Computed values

- MgCoNi3O8 (R-3m), +3% biaxial strain in the (11-20) plane, other dimensions held: r2SCAN+rVV10 density of states within about 0.4 eV of the Fermi level 0.656 states/eV per atom, energy relative to the unstrained cell 14.86 meV/atom, mean in-plane stress, positive in tension 7.548 GPa
- calcium copper phosphide Ca$_2$Cu$_6$P$_5$ (I4/mmm), (001) in-plane biaxial strain of -2.4%, no out-of-plane cell relaxation: DFT-PBEsol density of states within about 0.4 eV of the Fermi level 0.195 states/eV per atom, energy relative to the unstrained cell 14.58 meV/atom, mean in-plane stress, positive in tension -6.694 GPa
- Pt$_5$Ga$_3$ intermetallic (Pbam): optB88-vdW density of states within about 0.4 eV of the Fermi level 0.300 states/eV per atom
- vanadium zirconium sulfide V$_4$ZrS$_{10}$ (P$\bar{3}$m1), with the lattice vectors of Hf$_4$ZrS$_{10}$: TASK density of states within about 0.4 eV of the Fermi level 0.692 states/eV per atom, spin polarisation near the Fermi level 90.57 %, largest spin moment on one atom 1.666 μB
- tantalum iridium germanide TaIrGe (P$\bar{4}$2m): DFT-PBEsol density of states within about 0.4 eV of the Fermi level 0.252 states/eV per atom, shear modulus (Hill average) 72.77 GPa, Young's modulus (Hill average) 194.5 GPa, highest zone-centre vibration of the computed cell 234.8 cm⁻¹, energy relative to the F-43m order 232.7 meV/atom, Poisson's ratio (Hill average) 0.337
- Nb1 Se3 Te1 Zr1 (Pm), under biaxial strain of -3% in the (001) plane: DFT-HSE06 density of states within about 0.4 eV of the Fermi level 0.381 states/eV per atom
- CuAg$_3$Au$_3$In$_5$ intermetallic (P3m1): DFT-PBEsol density of states within about 0.4 eV of the Fermi level 0.370 states/eV per atom
- TaNbAu$_8$Ag$_2$ intermetallic (P4/mmm): DFT (LDA) density of states within about 0.4 eV of the Fermi level 0.465 states/eV per atom
- zirconium cobalt silicide ZrCoSi (Pnma): DFT (LDA) density of states within about 0.4 eV of the Fermi level 0.716 states/eV per atom
- Hf9Pd11 (I4/m): BEEF-vdW density of states within about 0.4 eV of the Fermi level 0.760 states/eV per atom
- strontium scandium zirconium oxide Sr$_3$Sc$_2$ZrO$_9$ (P$\bar{3}$m1): TPSS density of states within about 0.4 eV of the Fermi level 0.715 states/eV per atom
- MnFe$_{11}$Ir$_4$ intermetallic (Pm$\bar{3}$m): r2SCAN+rVV10 density of states within about 0.4 eV of the Fermi level 0.567 states/eV per atom, spin polarisation near the Fermi level -36.33 %, largest spin moment on one atom 3.536 μB
- Ta4RuCo7 (P2/m), -1.2% biaxial strain in the (001) plane: DFT-PBEsol density of states within about 0.4 eV of the Fermi level 1.377 states/eV per atom, spin polarisation near the Fermi level -5.50 %, largest spin moment on one atom 0.257 μB, mean in-plane stress, positive in tension -5.245 GPa
- TiZrN2 (C2/m), on the lattice of HfZrN2: DFT-PBEsol density of states within about 0.4 eV of the Fermi level 0.430 states/eV per atom
- hafnium zirconium nitride HfZr$_6$N$_7$ (R$\bar{3}$m), P = 6 GPa: DFT-r2SCAN density of states within about 0.4 eV of the Fermi level 0.315 states/eV per atom
- WRu$_6$Ti$_5$ intermetallic (Cmmm): r2SCAN+SOC density of states within about 0.4 eV of the Fermi level 0.659 states/eV per atom
- manganese boride Mn$_5$B$_2$ (C2/c), +2% strain applied along the [010] axis: DFT-HSE06 (remark: doubtful: the result may owe much to the strain of another method's geometry) density of states within about 0.4 eV of the Fermi level 0.311 states/eV per atom, spin polarisation near the Fermi level -18.87 %, largest spin moment on one atom 3.173 μB
- tantalum niobium carbide TaNbC$_2$ (P2/m), P2/m ordering: DFT (LDA) density of states within about 0.4 eV of the Fermi level 0.342 states/eV per atom
- gallium aluminum oxide Ga$_2$Al$_3$O$_8$ (C2/m), -1% strain applied along the [100] axis: DFT-r2SCAN density of states within about 0.4 eV of the Fermi level 0.378 states/eV per atom, energy relative to the unstrained cell 0.689 meV/atom, uniaxial stress, positive in tension -2.152 GPa
- molybdenum gallium carbide Mo$_3$GaC$_2$ (P6$_3$/mmc): AM05 density of states within about 0.4 eV of the Fermi level 0.671 states/eV per atom
- FeIr2 (P-3m1), spins parallel: DFT-HSE06 density of states within about 0.4 eV of the Fermi level 0.631 states/eV per atom, spin polarisation near the Fermi level -2.99 %, largest spin moment on one atom 3.277 μB
- magnesium rhodium oxide Mg$_3$RhO$_6$ (R$\bar{3}$): vdW-DF-cx (remark: doubtful: a missing or small moment may come from starting with too little spin, or none) density of states within about 0.4 eV of the Fermi level 0.641 states/eV per atom
- As1 P2 Sb5 Ti8 (Fmm2): DFT-HSE06 density of states within about 0.4 eV of the Fermi level 0.507 states/eV per atom
- Mo3PtS7Te (Pm), +2.4% uniaxial strain along [100]: DFT (LDA) (remark: doubtful: the average over energy may be far from the value at the Fermi level itself, and can even change the other way) density of states within about 0.4 eV of the Fermi level 0.171 states/eV per atom
- CdNi$_2$ intermetallic (Pnma): r2SCAN+rVV10 density of states within about 0.4 eV of the Fermi level 0.933 states/eV per atom, spin polarisation near the Fermi level -37.20 %, largest spin moment on one atom 0.269 μB
- Sb2CrO2S3 (I4/mmm), spins ferromagnetic: rev-vdW-DF2 density of states within about 0.4 eV of the Fermi level 0.469 states/eV per atom, spin polarisation near the Fermi level 30.48 %, largest spin moment on one atom 2.792 μB
- SrCa$_3$Pt$_2$Pd intermetallic (R3m), ordered R3m structure with 25% unlike-atom pairs: r2SCAN+SOC density of states within about 0.4 eV of the Fermi level 0.312 states/eV per atom
- C8 Si3 Sn3 (R3m), P = 4.5 GPa: DFT-r2SCAN density of states within about 0.4 eV of the Fermi level 0.037 states/eV per atom
- Nb$_3$W$_4$Mo intermetallic (I4/mmm): DFT-PBEsol density of states within about 0.4 eV of the Fermi level 0.517 states/eV per atom
- Pt$_2$Ag intermetallic (I4/mmm): rSCAN density of states within about 0.4 eV of the Fermi level 0.997 states/eV per atom
- Fe (Fm$\bar{3}$m), noncollinear tetrahedral spin configuration: AM05 density of states within about 0.4 eV of the Fermi level 1.438 states/eV per atom, largest spin moment on one atom 1.122 μB [lab value: Fe (γ (fcc), Fm-3m): ordered moment 0.7 μB (for Fe, approximate, metastable γ-Fe at low temperature)]
- SrCaIr$_2$In$_8$ intermetallic (Pmm2): mTASK density of states within about 0.4 eV of the Fermi level 0.230 states/eV per atom